Simulation summary

crystal, functional, ionic relaxation energy for the first excess electron [eV], optical trap depth of the first electron [eV], defect correlation energy U [eV], E_b [eV]
Si-doped polar HfO2 with a 3-fold coordinated vacancy next to two Si atoms at Δμ(O) = −1.5 eV, "VASP (PBEsol, Makov-Payne)", 1.55, 2.61, -0.564, 2.19